Simulation summary

rev-vdW-DF2 run on InN (indium nitride) finished: lowest q = 0 optical phonon frequency ν_opt (minus sign if imaginary) = 79.63 1/cm
HISS+SOC run on LaPd₅P (lanthanum palladium phosphide) [#123] finished: density of electronic states g(E) within roughly 0.2 eV on either side of the Fermi level = 0.343 states/eV per atom